Q: What does transition-state theory on r2SCAN+rVV10 give for tetrakis(dimethylamido)molybdenum adsorbed on a full inhibitor layer of aniline (bound by aniline + OH* → C6H6N* + H2O; 4.5 per nm²), less one molecule per cell, on amorphous Al2O3 with 7.2 OH per nm² (1.11 nm² cell, gas at 10 Pa) (remark: not checked against measurements; one patch of a glass that a learned potential made; the slab has a lower form; with estimated vibrations)?
A: The lg θeq for molecular adsorption at 250 °C, with no reactions considered is -9.0.

Task: estimate the transition-state theory on optB88-vdW//r2SCAN+rVV10 result for H2 adsorbed on a full inhibitor layer of acetylacetone (enol) (bound by Hacac + OH* → C5H7O2* + H2O; 3.3 per nm²) on non-crystalline HfO2 with 6.7 surface OH groups per square nanometer (10 Pa gas pressure, 1.19 nm² cell) (remark: r2SCAN+rVV10 missed its lab check on layers' densities and losses; one patch of a glass that a learned potential made).
Answer: lg θeq for molecular adsorption at 250 °C, with no reactions considered -7.9

Task: estimate the transition-state theory on optB88-vdW//r2SCAN+rVV10 result for bis(ethylbenzene)molybdenum adsorbed on a full inhibitor layer of butylphosphonic acid (bound by BuPO3H2 → PC4H10O3* + ½ H2; 5.4 per nm²), less one molecule per cell, on pristine W(110) (10 Pa gas pressure, 1.48 nm² cell) (remark: not checked against measurements; the reference layer relaxed to a lower form; with estimated vibrations).
Answer: lg θeq for molecular adsorption at 250 °C, with no reactions considered -7.4

Task: estimate the transition-state theory on optB88-vdW//r2SCAN+rVV10 result for (benzene)(1,3-cyclohexadiene)ruthenium adsorbed on amorphous TiO2 with 4.1 OH per nm² (1.46 nm² cell, gas at 10 Pa) (remark: not checked against measurements; one patch of a glass that a learned potential made).
Answer: lg θeq for molecular adsorption at 250 °C, with no reactions considered -2.6

Q: What does transition-state theory on rev-vdW-DF2//r2SCAN+rVV10 give for butanoic acid adsorbed on pristine Mo(110) (10 Pa gas pressure, 1.12 nm² cell) (remark: this method missed its lab check on desorption)?
A: The lg θeq for molecular adsorption at 250 °C, with no reactions considered is 0.0.

Q: What does transition-state theory on r2SCAN+rVV10 give for MoO2Cl2 adsorbed on a full inhibitor layer of acetylacetone (enol) (bound by Hacac → C5H7O2* + H*; 2.6 per nm²), less one molecule per cell, on clean C54-TiSi2(001) (10 Pa gas pressure, 1.57 nm² cell) (remark: not checked against measurements; the slab has a lower form; with estimated vibrations)?
A: The lg θeq for molecular adsorption at 400 °C, with no reactions considered is 0.0.

Q: What does transition-state theory on r2SCAN+rVV10 give for SiH3Cl adsorbed on Si(110), with one H on each top Si atom (1.25 nm² cell, gas at 10 Pa) (remark: not checked against measurements)?
A: The lg θeq for molecular adsorption at 250 °C, with no reactions considered is -9.3.

Task: estimate the transition-state theory on HSE06-D3(BJ)//r2SCAN+rVV10 result for (cyclopentadienyl)tris(dimethylamido)hafnium adsorbed on a full inhibitor layer of butanoic acid (bound by nPrCOOH + OH* → C4H7O2* + H2O; 3.4 per nm²) on amorphous SiO2 with 4.1 OH per nm² (1.45 nm² cell, gas at 10 Pa) (remark: not checked against measurements; one patch of a glass that a learned potential made; the slab has a lower form; with estimated vibrations).
Answer: lg θeq for molecular adsorption at 250 °C, with no reactions considered -7.5

Task: estimate the transition-state theory on rev-vdW-DF2//r2SCAN+rVV10 result for HfCl4 adsorbed on amorphous InGaZnO4 with 6.9 OH per nm² (1.16 nm² cell, gas at 10 Pa) (remark: not checked against measurements; includes a rearrangement of the surface; one patch of a glass that a learned potential made; the adsorbed molecule has a nearly broken bond; the slab has a lower form).
Answer: lg θeq for molecular adsorption at 250 °C, with no reactions considered 0.0

Task: estimate the transition-state theory on ωB97M-V//r2SCAN+rVV10 result for HfCl4 adsorbed on a full inhibitor layer of ethanol (bound by EtOH + OH* → C2H5O* + H2O; 4.7 per nm²), less one molecule per cell, on amorphous Ta2O5 with 4.7 OH per nm² (1.27 nm² cell, gas at 10 Pa) (remark: not checked against measurements; one patch of a glass that a learned potential made; the slab has a lower form; with estimated vibrations).
Answer: lg θeq for molecular adsorption at 250 °C, with no reactions considered 0.0

Task: estimate the transition-state theory on optB88-vdW//r2SCAN+rVV10 result for isopropoxodimethylaluminium adsorbed on a full inhibitor layer of bis(dimethylamino)dimethylsilane (bound by SiMe2(NMe2)2 → SiC6H17N2* + ½ H2; 1.9 per nm²), less one molecule per cell, on pristine Ru(0001) (10 Pa gas pressure, 1.57 nm² cell) (remark: not checked against measurements; with estimated vibrations).
Answer: lg θeq for molecular adsorption at 250 °C, with no reactions considered 0.0

Task: estimate the transition-state theory on r2SCAN+rVV10 result for tricarbonyl(trimethylenemethane)ruthenium adsorbed on a full inhibitor layer of aniline (bound by aniline + OH* → C6H6N* + H2O; 3.8 per nm²) on model ruthenium native oxide, disordered RuO2 on Ru(0001), OH density 3.8 per nm² (10 Pa gas pressure, 1.57 nm² cell) (remark: not checked against measurements; one patch of a glass that a learned potential made; with estimated vibrations).
Answer: lg θeq for molecular adsorption at 250 °C, with no reactions considered -9.3

Q: What does transition-state theory on rev-vdW-DF2//r2SCAN+rVV10 give for butanethiol adsorbed on bare (100) face of TiN (10 Pa gas pressure, 1.16 nm² cell) (remark: not checked against measurements)?
A: The lg θeq for molecular adsorption at 250 °C, with no reactions considered is -5.2.

Task: estimate the transition-state theory on r2SCAN+rVV10 result for tetrakis(ethylmethylamido)hafnium adsorbed on a full inhibitor layer of 3-hexyne (bound by hexyne → C6H9* + ½ H2; 2.7 per nm²), less one molecule per cell, on pristine Cu(111) (10 Pa gas pressure, 1.48 nm² cell) (remark: not checked against measurements; with estimated vibrations).
Answer: lg θeq for molecular adsorption at 250 °C, with no reactions considered -7.1

Q: What does transition-state theory on HSE06-D3(BJ)//r2SCAN+rVV10 give for H2 adsorbed on amorphous MoO3 with 4.1 OH per nm² (a model of molybdenum's native oxide), carrying the product of O-H* + MoO2Cl2 → O-MoO2Cl* + HCl (1.46 nm² cell, gas at 10 Pa) (remark: not checked against measurements; one patch of a glass that a learned potential made; the precursor's own reaction is doubtful)?
A: The lg θeq for molecular adsorption at 250 °C, with no reactions considered is -6.9.

Task: estimate the transition-state theory on rev-vdW-DF2//r2SCAN+rVV10 result for dichlorobis(cyclopentadienyl)hafnium adsorbed on Cu2O(100) slab with 5.6 bridge-bonded OH per nm² (native Cu oxide model) (10 Pa gas pressure, 1.43 nm² cell) (remark: not checked against measurements).
Answer: lg θeq for molecular adsorption at 250 °C, with no reactions considered -6.4

Q: What does transition-state theory on HSE06-D3(BJ)//r2SCAN+rVV10 give for bis(tert-butylimido)bis(dimethylamido)molybdenum adsorbed on a full inhibitor layer of butanal (bound by butanal → C4H8O*; 0.9 per nm²) on amorphous Si3N4 surface with 4.3 NH2 nm⁻² and 4.3 NH nm⁻² (10 Pa gas pressure, 1.16 nm² cell) (remark: not checked against measurements; crowded by its periodic images; one patch of a glass that a learned potential made; the slab has a lower form; with estimated vibrations)?
A: The lg θeq for molecular adsorption at 250 °C, with no reactions considered is -3.9.

Task: estimate the transition-state theory on rev-vdW-DF2//r2SCAN+rVV10 result for MoOF4 adsorbed on hydroxylated m-ZrO2(-111) with 4.5 × 10¹⁴ bridging OH/cm² (10 Pa gas pressure, 1.33 nm² cell) (remark: not checked against measurements; includes a rearrangement of the surface).
Answer: lg θeq for molecular adsorption at 250 °C, with no reactions considered 0.0

Task: estimate the transition-state theory on r2SCAN+rVV10 result for tricarbonyl(trimethylenemethane)ruthenium adsorbed on a full inhibitor layer of acetylacetone (enol) (bound by Hacac + OH* → C5H7O2* + H2O; 2.8 per nm²) on wurtzite-type CoO(0001) surface with a bridging OH coverage of 5.7 nm⁻² (model of the native oxide of Co) (10 Pa gas pressure, 1.40 nm² cell) (remark: not checked against measurements; with estimated vibrations).
Answer: lg θeq for molecular adsorption at 250 °C, with no reactions considered -8.7

Q: What does transition-state theory on optB88-vdW//r2SCAN+rVV10 give for methoxo(methyl)bis(methylcyclopentadienyl)hafnium adsorbed on amorphous WO3 with 4.1 OH per nm² (a model of tungsten's native oxide) (1.46 nm² cell, gas at 10 Pa) (remark: not checked against measurements; one patch of a glass that a learned potential made)?
A: The lg θeq for molecular adsorption at 250 °C, with no reactions considered is -3.7.